According to DD-PBE0, molecular O₂ trapped interstitially in an amorphous In/Ga/Zn oxide, In:Ga:Zn = 3:2:1 (at a site beside a void where it rests at charge 0 as a triplet O2 molecule, with O bonded to In at 2.63 Å, and O bonded to no metal, Fermi level at the conduction band minimum, against O2 gas) (remark: a learned potential made the glass; not checked against measurements, and a related check on crystals missed; without dispersion; one site in one model) has a formation energy (charge 0) of 0.99 eV, a formation energy (charge -1) of -0.40 eV and a formation energy (charge -2) of -0.91 eV.
At the optB88-vdW//rev-vdW-DF2 level, CCCC adsorbed on Si-terminated IrSi(011) (axes b < a < c) (remark: the same calculation in rev-vdW-DF2 missed its lab check) shows a formation energy (against CH4(g) and H2(g)) of 8.15 eV.
At the optB88-vdW//rev-vdW-DF2 level, CHNH on Ni(111) (remark: the same calculation in rev-vdW-DF2 missed its lab check) shows a formation energy (against CH4(g), NH3(g) and H2(g)) of 1.23 eV.
At the RPBE//rev-vdW-DF2 level, BN on Ir(211) (remark: the same calculation in rev-vdW-DF2 missed its lab check) shows a formation energy (against BH3(g), NH3(g) and H2(g)) of -1.33 eV.
At the rev-vdW-DF2 level, SiClI adsorbate on Ni-terminated δ-Ni₂Si(100) (lattice axes b < a < c) (remark: this method missed its lab check; an adsorbate has partly split) shows a formation energy (against HCl(g), SiH4(g), HI(g) and H2(g)) of -3.49 eV.
According to HISS, oxygen vacancy near the a-HfO₂/a-In₃GaZn₂O₈ interface (0.1 Å into the amorphous HfO2 from interface 2, at a site bonded to 2 Hf + 1 Zn, Fermi level at the VBM of amorphous In3GaZn2O8, against O2 molecules) (remark: one site in one model; a nearby site is lower; a lower state of another sort isn't counted; a lower structure may be missing; not checked against measurements) has a formation energy (charge +2) of -3.15 eV.
According to HSE06, molecular O₂ trapped interstitially in an amorphous In/Ga/Zn oxide, In:Ga:Zn = 1:3:6 (mean over sites beside voids, Fermi level at the conduction band minimum, against O2 gas) (remark: a learned potential made the glass; not checked against measurements, and a related check on crystals missed; without dispersion) has a formation energy (charge 0) of 0.84 eV, a formation energy (charge -1) of 0.08 eV and a formation energy (charge -2) of -0.63 eV.
According to optB86b-vdW on r²SCAN geometries, a neutral vacancy on the Ta sublattice (V_Ta) in tetragonal Ta₄N₃ (tantalum nitride) (I4/mmm, No. 139) (an ordered alloy) (remark: not checked against measurements) has a formation energy (against bulk Ta) of 1.06 eV.
According to rev-vdW-DF2, SiF on Rh(211) (remark: this method missed its lab check) has a formation energy (against HF(g), SiH4(g) and H2(g)) of -3.89 eV.
According to r²SCAN+rVV10//rev-vdW-DF2, H* on Ru(0001) with 7.5 pre-adsorbed CO* per nm² (1.59 nm² cell) (remark: the same calculation in rev-vdW-DF2 missed its lab check on clean surfaces) has a formation energy (against H2(g)) of -0.60 eV.
According to rev-vdW-DF2, atomic O adsorbed on Si-terminated MnP-type RhSi(011) (axes b < a < c) (remark: this method missed its lab check) has a formation energy (against H2O(g) and H2(g)) of 0.15 eV.
At the HISS level, amorphous InGaZnO₄ (quenching rate = 3 K/ps) containing one interstitial N₂ molecule (at a site beside a void where it rests at charge 0 as an N2 molecule, with N bonded to no metal, and N bonded to no metal, Fermi level at the conduction band minimum, against N2 gas) (remark: a learned potential made the glass; not checked against measurements; without dispersion; one site in one model) shows a formation energy (charge 0) of 1.32 eV.